DFT results

free-standing 2H-MoS2 ML with Co at one Mo site and an H atom adsorbed beside it by HSE06 (remark: such sites, shapes and spins missed their lab check) -> distance from Co to the nearest S atom, charge state q = -1 2.17 Å, Bader charge on Co (q = -1) 0.60 e, distance from H to the nearest S atom, charge state q = -1 1.35 Å, out-of-plane height of H above the monolayer's outer atomic plane in the -1 charge state 1.13 Å, Bader charge on H (q = -1) -0.02 e, M_tot (spin only, q = -2) 0.0 μB